According to hybrid DFT (HSE06), a neutral Sr vacancy (V_Sr) in Sr2MgPoO6 [C2/m] (30-atom cell, from the pure elements) (remark: doubtful: it includes the strain energy of another functional's geometry) has a ΔE_f of 10.89 eV.
According to hybrid DFT (HSE06), a neutral Pd vacancy (V_Pd) (site 5 of 5) in ZrPd14In [P4/mmm] (32-atom cell, from the pure elements) (remark: doubtful: it includes the strain energy of another functional's geometry) has a ΔE_f of 1.45 eV.
According to DFT (PBEsol), a neutral Mg-on-Ag antisite in BaMg6Ag2 [P4/mmm] (36-atom cell, from the pure elements) has a ΔE_f of 0.54 eV.
According to MACE-MPA-0 (machine-learned potential), a neutral Te interstitial in Cd5HgSeTe5 [P3m1] (36-atom cell, from the pure elements) has a ΔE_f of 1.02 eV.
According to TM, a neutral Ga interstitial in Sr2MgAg4Ga3 [P-4m2] (30-atom cell, from the pure elements) (remark: doubtful: it includes the strain energy of another functional's geometry) has a ΔE_f of 0.72 eV.
At the BLYP+D3 level, neutral antisite Br on the Te sublattice (Br_Te) in Sr2TeBr2 [R-3m] (35-atom cell, from the pure elements) (remark: doubtful: it includes the strain energy of another functional's geometry) shows a ΔE_f of 0.76 eV.
According to r2SCAN+SOC, neutral interstitial Hf (Hf_i) in SrHf2N3 [Immm] (30-atom cell, from the pure elements) (remark: doubtful: it includes the strain energy of another functional's geometry) has a ΔE_f of 5.99 eV.
At the BEEF-vdW level, a neutral N vacancy (V_N) (site 4 of 7) in Hf2Zr4TiN7 [Cm] (42-atom cell, from the pure elements) (remark: doubtful: it includes the strain energy of another functional's geometry) shows a ΔE_f of 2.70 eV.
According to DFT (PBEsol), a neutral O vacancy (site 2 of 2) in ScV2AlO6 [R3] (40-atom cell, from the pure elements) has a ΔE_f of 6.03 eV.
According to DFT-LDA, neutral antisite Ag on the La sublattice (Ag_La) (14-fold site) in La5Ag2In [I4/mcm] (32-atom cell, from the pure elements) (remark: doubtful: it includes the strain energy of another functional's geometry) has a ΔE_f of 0.30 eV.
At the MS1 level, a neutral N vacancy (next to 1 Ge and 3 Si) in SnGe2Si3N8 [R-3m] (28-atom cell, from the pure elements) (remark: doubtful: it includes the strain energy of another functional's geometry) shows a ΔE_f of 3.70 eV.
At the r2SCAN+D3(BJ) level, a neutral S vacancy (V_S) (next to 3 Ta) in Hf2TaS2Se4 [P3m1] (36-atom cell, from the pure elements) shows a ΔE_f of 2.82 eV.
At the DFT (r2SCAN) level, neutral antisite Se on the S sublattice (Se_S) (site 2 of 5) in Zn8S5SeTe2 [P3m1] (48-atom cell, from the pure elements) (remark: doubtful: it includes the strain energy of another functional's geometry) shows a ΔE_f of 0.25 eV.
At the DFT (r2SCAN) level, neutral antisite Ga on the Al sublattice (Ga_Al) in Ga3AlNP3 [P3m1] (32-atom cell, from the pure elements) shows a ΔE_f of 0.44 eV.
According to DFT (r2SCAN), a neutral O vacancy (V_O) (6-fold site) in Li2MgTiO4 [I-4m2] (40-atom cell, from the pure elements) has a ΔE_f of 6.24 eV.
At the hybrid DFT (HSE06) level, a neutral Th vacancy (V_Th) in ThZrTiO6 [Cm] (36-atom cell, from the pure elements) shows a ΔE_f of 19.32 eV.
At the PET-MAD-S 1.6 (machine-learned potential) level, a neutral Pb vacancy (V_Pb) (site 2 of 2) in Pb3Sn2S5 [Immm] (30-atom cell, from the pure elements) shows a ΔE_f of 1.26 eV.
According to optB86b-vdW, a neutral Al vacancy (V_Al) (site 3 of 3) in Ga2Al5P7 [Imm2] (28-atom cell, from the pure elements) (remark: doubtful: it includes the strain energy of another functional's geometry) has a ΔE_f of 4.96 eV.
At the r2SCAN+D3(BJ)-ATM level, a neutral Zn vacancy in Cu7Zn [Fm-3m] (32-atom cell, Cu-rich) shows a ΔE_f of 1.21 eV.
At the DFT (r2SCAN) level, a neutral O vacancy (V_O) (site 4 of 5) in NaBaScSi2O7 [P21/m] (24-atom cell, from the pure elements) shows a ΔE_f of 6.22 eV.
According to SCAN+rVV10, a neutral Au vacancy (V_Au) (next to 3 In and 6 Mg) in MgAuIn [P-62m] (27-atom cell, from the pure elements) (remark: doubtful: it includes the strain energy of another functional's geometry) has a ΔE_f of 1.88 eV.
At the hybrid DFT (HSE06) level, a neutral Pt vacancy (V_Pt) (4-fold site) in Ca2RhPt3Ga4 [P-4m2] (30-atom cell, from the pure elements) (remark: doubtful: it includes the strain energy of another functional's geometry) shows a ΔE_f of 2.32 eV.
According to MACE-MPA-0 (machine-learned potential), a neutral Pt vacancy (site 1 of 5) in MgHfPt14 [P4/mmm] (32-atom cell, from the pure elements) has a ΔE_f of 0.70 eV.
At the DFT (r2SCAN) level, a neutral Cd vacancy (V_Cd) (next to 4 Te) in MgCd4Se2Te3 [Cm] (30-atom cell, from the pure elements) shows a ΔE_f of 2.91 eV.